DFT results

We ran PBEsol on HSE06 geometries on the vacancy–C complex (V_O–C_O) in alpha-aluminium oxide [R-3c] (charge -1, spin 1/2, about C1 symmetry, nucleus: Al with 5 O at 1.85 to 1.99 Å, 3.27 Å from the atom with the most spin) and found that its quadrupole coupling constant C_Q(²⁷Al) is 5.85 MHz and its local spin population from Voronoi analysis is 0.175 electrons.